Calculated properties

Pb$_3$GeO$_8$ (No. 148)
functional: DFT-r2SCAN
remark: doubtful: the cell and its end members may not have kept one structure
energy of mixing from PbO2 and GeO2 in the Pa-3 structure: 9.888 meV/atom